Computed values

formula & symmetry & case & functional & remark & result & measured \\
\hline
silica(110) slab & Cc & top layer O, then Si and, on the other side, top layer O, then SiO & r2SCAN & - & avg. surface energy γ$_{s}$ 2.03 J/m^2; E − E$_{VBM}$ of occupied surface states 3.06 eV; E$_{CBM}$ − E$_{SS}$ (lowest unoccupied surface state) 1.20 eV; average isotropic surface stress (positive = tensile) 0.7 N/m & SiO2 (amorphous): mean surface energy = 0.259 J/m² (296 K, surface in air, HF solution calorimetry) \\
Y$_{3}$BiO$_{7}$ & P$\bar{1}$ & V$_{\mathrm{O}}$, Wyckoff site 2i, x = 0.45, y = 0.36, z = 0.66 & HSE06 & further charges may be stable & (+2/0) charge transition level above the VBM 1.78 eV; (+2/0) charge transition level below the CBM 1.27 eV & - \\
Pd$_{2}$HfIn(110) slab & Fm$\bar{3}$m & top layer Pd$_{2}$HfIn, then Pd$_{2}$HfIn & r2SCAN & - & average surface stress (f$_{xx}$ + f$_{yy}$)/2 (positive in tension) 2.5 N/m & - \\
CdGeN2 & I-42d & Er on Cd's site & r2SCAN with HSE06 band edges & 4f levels left out & (+1/0) charge transition level above the VBM 2.01 eV; donor ionization energy (+1/0) 0.02 eV & - \\
beta-gallium(III) oxide & - & (In$_{\mathrm{Ga}}$–Ti$_{\mathrm{Ga}}$) defect complex & HSE06 & - & (+1/0) charge transition level above the VBM 3.54 eV; donor ionization energy (+1/0) 0.64 eV & - \\
Rh2O3(II)-type aluminum oxide & - & Dy$_{\mathrm{Al}}$ & r2SCAN with HSE06 band edges & - & number of unpaired spins in the +1 charge state (4f electrons not counted) 1; number of unpaired spins in the 0 charge state (4f electrons not counted) 0.00 & - \\
beta-germanium nitride & P6$_{3}$/m & N$_{\mathrm{Ge}}$, μ$_{i}$ fixed by the host's decomposition phases & r2SCAN with HSE06 band edges & - & formation energy for E$_{F}$ in the middle of the band gap 7.80 eV & - \\
cesium strontium fluoride(100) slab & Pm$\bar{3}$m & top layer CsF, then SrF$_{2}$, from the bulk band edges & r2SCAN & - & ionisation energy 7.29 eV & - \\
β-gallium(II) sulfide & P6$_{3}$/mmc & As$_{\mathrm{S}}$ & r2SCAN+rVV10 with HSE06 band edges & - & ZPL energy for electron capture by the 0 charge state 1.88 eV; relaxation energy E$_{rel}$ (electron capture, initial charge 0) 0.26 eV; average vibrational quantum for electron capture by a centre of charge 0 25 meV; lower bound on the electron–phonon coupling strength (Huang–Rhys S) for electron capture at defect charge 0 10.3; classical activation energy for non-radiative electron capture by a centre of charge 0 2.60 eV; PL peak position for radiative electron capture by the 0 charge state 1.63 eV & - \\
chalcopyrite In$_{0.5}$Al$_{0.5}$As & - & V$_{\mathrm{As}}$, defect formation energy minimized over growth conditions & r2SCAN+rVV10 with HSE06 band edges & further charges may be stable & defect formation energy at the valence band maximum (q = +3) 1.81 eV; defect formation energy at the valence band maximum (q = +2) 1.93 eV; defect formation energy at the valence band maximum (q = +1) 1.67 eV; defect formation energy at the valence band maximum (q = 0) 2.83 eV; defect formation energy at the valence band maximum (q = -1) 3.98 eV; defect formation energy at the valence band maximum (q = -2) 5.68 eV & - \\
CaFe$_{4}$Al$_{8}$(100) slab & I4/mmm & top layer CaAl$_{4}$, then Al & r2SCAN & - & workfunction 4.05 eV & - \\
Y$_{2}$ScCrS$_{6}$(10$\bar{1}$) slab & P2$_{1}$/c & top layer S, then S and S, from the bulk band edges & HSE06 & - & E$_{vac}$ − E$_{CBM}$ 4.10 eV & - \\